DFT results

With r2SCAN, we obtain for SrLaPt₂As₂ [No. 164] a theoretical band gap E_g of 0.0 eV.